| Formula | Symmetry | Functional | Shortest center-to-vertex distance in the Ge coordination polyhedron [angstrom] | Longest center-to-vertex distance in the Ge coordination polyhedron [angstrom] |
|---|---|---|---|---|
| Mg$_2$Ge$_2$PBi$_3$ | C2 | r²SCAN | 2.365 | 2.365 |